Simulation summary

orthorhombic ZrRu₄Si₂ (Pnma) by r²SCAN → computed VBM–CBM gap 0.00 eV
La6Rh2In (C2/m) by r²SCAN → n(La 5d) per atom summed over filled states 2.2, E_F-referenced center of mass of the occupied La 5d partial DOS -1.55 eV, n(La 4f) per atom summed over filled states 0.2, E_F-referenced center of mass of the occupied La 4f partial DOS -1.50 eV, n(Rh 4d) per atom summed over filled states 8.2, E_F-referenced center of mass of the occupied Rh 4d partial DOS -2.71 eV
triclinic C₂₀H₂₀CoN₆O₁₀ (P-1) by r²SCAN+rVV10 → average QTAIM charge of Co 1.42 e, average QTAIM charge of C 0.38 e, average QTAIM charge of O -0.96 e, average QTAIM charge of N -0.77 e, average QTAIM charge of H 0.26 e
hexagonal La₃IrGa₃Ge₂ (P-62m) by r²SCAN → imaginary part of the interband dielectric function at 3 eV 21, imaginary part of the interband dielectric function at 5 eV 7.9
Au4In3Sb (Pmm2) by r²SCAN → lightness (L*) 91, a* 0.00, CIE b* 1, C* 1
tetragonal Nb₂Cr (I4/mmm) by r²SCAN → Nb magnetic moment -0.13 μB, Cr magnetic moment 0.63 μB
hexagonal V₄GaAsN₂ (P-6m2) by r²SCAN → computed VBM–CBM gap 0.00 eV
orthorhombic YNi₅Zn₇ (Imm2) by r²SCAN → plasma frequency 4.44 eV, root-mean-square Fermi velocity 4.76 ×10⁵ m/s, product of electrical resistivity ρ and carrier mean free path λ 12.9 ×10⁻¹⁶ Ω m², lowest free-carrier plasma energy 3.09 eV, maximum plasma frequency 5.89 eV, ρλ product along the best axis 7.81 ×10⁻¹⁶ Ω m²
orthorhombic CaVSi₄O₁₁ (Pna2₁) by r²SCAN+U → elastic modulus c11 108 GPa, elastic modulus c12 35.5 GPa, elastic modulus c13 41.8 GPa, elastic modulus c22 33.0 GPa, elastic modulus c23 27.7 GPa, elastic modulus c33 124 GPa
2H-CrS₂ by r²SCAN+rVV10 → atomic volume 17.0 Å3/atom
cubic Ta₂MoCo (Fm-3m) by r²SCAN → imaginary part of the interband dielectric function at 0.5 eV 13, imaginary part of the interband dielectric function at 0.75 eV 18, imaginary part of the interband dielectric function at 1 eV 20, imaginary part of the interband dielectric function at 1.25 eV 29, imaginary part of the interband dielectric function at 1.5 eV 35, imaginary part of the interband dielectric function at 2 eV 32
orthorhombic Au₄InSn₅ (Immm) by r²SCAN → E_form -0.09 eV/atom
rhombohedral CuAuSbTe (R-3m) by r²SCAN → computed E_g^SOC 0.00 eV
monoclinic Rb₂Cu₂CdCl₆ (C2/m) by r²SCAN+rVV10 → m_e* 0.41 m₀
tetragonal CrNiPt₂ (I4/mmm) by r²SCAN → plasma frequency 5.05 eV, root-mean-square Fermi velocity 3.84 ×10⁵ m/s, product of electrical resistivity ρ and carrier mean free path λ 7.96 ×10⁻¹⁶ Ω m², lowest free-carrier plasma energy 4.19 eV, maximum plasma frequency 5.44 eV, ρλ product along the best axis 7.01 ×10⁻¹⁶ Ω m²
monoclinic ZnMnAl₄Se₈ (C2) by r²SCAN → Pugh's ratio B/G 1.73, longitudinal sound velocity v_L 4.24 km s⁻¹, transverse wave speed c_T 2.42 km s⁻¹, mean acoustic wave velocity 2.69 km s⁻¹, Debye temperature 275 K, κ_min 0.60 W/m-K